First-principles data

compound; system; functional; remark; core-level O 1s binding-energy shift (relative to its element's mean in the defect-free film) [eV]
amorphous Ga-Zn oxide (Ga:Zn = 5:1); "O atom (neighbours Ga at 1.81 Å (which has 4 O), Ga at 1.83 Å (4 O), Zn at 2.08 Å (5 O); 2.68 Å from the defect) at an O vacancy (charge 0; the missing O was bonded to 3 Ga; nearest metals Ga at 1.6 Å, Ga at 1.7 Å, Ga at 2.3 Å, Ga at 3.2 Å and Ga at 3.3 Å)"; LAK ΔSCF on r2SCAN geometries; "not checked against measurements; a learned potential made the glass; includes a lasting rearrangement of the glass"; -0.25